Computed values

DFT (PBEsol) predicts that cubic CsNa2As in No. 225 has a lowest Γ-point phonon frequency excluding acoustic modes (imaginary reported as negative) of 62.12 cm-1.

PET-OMat-S (machine-learned potential) predicts that NbCr3CN3 in P3m1 has a lowest Γ-point phonon frequency excluding acoustic modes (imaginary reported as negative) of 141.5 cm-1.

BLYP+D3(BJ) gives rhombohedral Cs4CdAs2 in No. 166 a lowest Γ-point phonon frequency excluding acoustic modes (imaginary reported as negative) of 24.35 cm-1.

PET-OMat-S (machine-learned potential) gives Sc2Hf3N4 in P-3m1 a lowest Γ-point phonon frequency excluding acoustic modes (imaginary reported as negative) of 68.03 cm-1.

SevenNet-l3i5 (machine-learned potential) predicts that orthorhombic KNp2Te6 in No. 71 has a lowest Γ-point phonon frequency excluding acoustic modes (imaginary reported as negative) of 29.49 cm-1.

SevenNet-0 (machine-learned potential) predicts that rhombohedral Li3VSSe3 in No. 160 has a lowest Γ-point phonon frequency excluding acoustic modes (imaginary reported as negative) of 59.25 cm-1.

PET-MAD-S 1.6+D3(BJ) (machine-learned potential) predicts that orthorhombic CsTlCu2Cl4 in No. 23 has a lowest Γ-point phonon frequency excluding acoustic modes (imaginary reported as negative) of 23.08 cm-1.

DFT (PBEsol) predicts that tetragonal Y5SiSe4 in No. 87 has a lowest Γ-point phonon frequency excluding acoustic modes (imaginary reported as negative) of 81.55 cm-1.

MACE-MPA-0 (machine-learned potential) predicts that tetragonal Ag5NO4Se in No. 129 has a lowest Γ-point phonon frequency excluding acoustic modes (imaginary reported as negative) of 33.86 cm-1.

hybrid DFT (HSE06) predicts that PdAu6Ga in I4/mmm has a lowest Γ-point phonon frequency excluding acoustic modes (imaginary reported as negative) of 45.04 cm-1.

MACE-MPA-0 (machine-learned potential) predicts that monoclinic Pt2ZrTeSe5 in No. 8 has a lowest Γ-point phonon frequency excluding acoustic modes (imaginary reported as negative) of 23.62 cm-1.

PET-OMat-S (machine-learned potential) gives cubic ZrIrCo4 in No. 216 a lowest Γ-point phonon frequency excluding acoustic modes (imaginary reported as negative) of 105.2 cm-1.

DFT-LDA predicts that orthorhombic C2Cl4N3P in No. 63 (at 8 GPa) has a lowest Γ-point phonon frequency excluding acoustic modes (imaginary reported as negative) of 18.57 cm-1.

GFN1-xTB (tight binding) gives trigonal ordered MoS0.5Se1.5 in No. 156 (+3% biaxial strain in the (0001) plane) (remark: doubtful: it relaxed to a cell whose proportions differ from the given one's by over 8%) a lowest Γ-point phonon frequency excluding acoustic modes (imaginary reported as negative) of 12.90 cm-1.

DFT (PBEsol) predicts that Ag8Sn3 in C2/m has a lowest Γ-point phonon frequency excluding acoustic modes (imaginary reported as negative) of 44.87 cm-1.

DFT (r2SCAN) gives orthorhombic ordered Hg0.75Mg0.25S in No. 38 a lowest Γ-point phonon frequency excluding acoustic modes (imaginary reported as negative) of 16.20 cm-1.

HSE06+D3(BJ) gives triclinic C6H4ClNO2 in No. 1 a lowest Γ-point phonon frequency excluding acoustic modes (imaginary reported as negative) of 60.94 cm-1.

SevenNet-0 (machine-learned potential) predicts that MnFe3Te4 in P-42m has a lowest Γ-point phonon frequency excluding acoustic modes (imaginary reported as negative) of 59.43 cm-1.

MACE-MPA-0 (machine-learned potential) gives MgCu5S3Te3 in P3m1 a lowest Γ-point phonon frequency excluding acoustic modes (imaginary reported as negative) of 17.83 cm-1.

DFT (r2SCAN) gives hexagonal ScTi3N4 in No. 194 a lowest Γ-point phonon frequency excluding acoustic modes (imaginary reported as negative) of 86.13 cm-1.

MACE-MPA-0 (machine-learned potential) gives Ba3CaTi4O10 in I4/mmm a lowest Γ-point phonon frequency excluding acoustic modes (imaginary reported as negative) of -107.0 cm-1.

DFT-LDA gives orthorhombic CuBiO2 in No. 28 a lowest Γ-point phonon frequency excluding acoustic modes (imaginary reported as negative) of -155.2 cm-1.

PET-OMat-S (machine-learned potential) gives orthorhombic GaBiTe in No. 62 (remark: doubtful: it relaxed to a cell whose proportions differ from the given one's by over 8%) a lowest Γ-point phonon frequency excluding acoustic modes (imaginary reported as negative) of 23.37 cm-1.

DFT (PBEsol) predicts that kravtsovite (PdAg2S) has a lowest Γ-point phonon frequency excluding acoustic modes (imaginary reported as negative) of 36.81 cm-1.

PET-OMat-S (machine-learned potential) predicts that hexagonal HfZnGa in No. 194 has a lowest Γ-point phonon frequency excluding acoustic modes (imaginary reported as negative) of 51.11 cm-1.

DFT (PBEsol) gives monoclinic Ga3Te2Se2 in No. 12 a lowest Γ-point phonon frequency excluding acoustic modes (imaginary reported as negative) of 20.65 cm-1.

PET-OMat-S (machine-learned potential) gives tetragonal Na2LaReN4 in No. 82 a lowest Γ-point phonon frequency excluding acoustic modes (imaginary reported as negative) of 106.6 cm-1.

MACE-MPA-0 (machine-learned potential) predicts that tetragonal MgPt4PdSb in No. 123 has a lowest Γ-point phonon frequency excluding acoustic modes (imaginary reported as negative) of 65.98 cm-1.

DFT (PBEsol) predicts that monoclinic La2Au2Cu in No. 12 has a lowest Γ-point phonon frequency excluding acoustic modes (imaginary reported as negative) of 38.14 cm-1.

DFT (r2SCAN) predicts that tetragonal CaSnS2 in No. 123 has a lowest Γ-point phonon frequency excluding acoustic modes (imaginary reported as negative) of -64.27 cm-1.

SevenNet-0 (machine-learned potential) gives cubic Sr6TaSe8 in No. 225 a lowest Γ-point phonon frequency excluding acoustic modes (imaginary reported as negative) of 44.10 cm-1.

DFT (PBEsol) gives rhombohedral CaP2GeO6 in No. 148 a lowest Γ-point phonon frequency excluding acoustic modes (imaginary reported as negative) of -154.0 cm-1.